Computed values

6H-zinc sulphide, under biaxial strain of -3% in the (0001) plane
functional: GLLB-SC
theoretical energy gap: 3.51 eV
experimental value: unstrained ZnS (6H, P63mc): band gap = 3.84 eV

Zr6CoGa2 (P-62m)
functional: revPBE
theoretical energy gap: 0.00 eV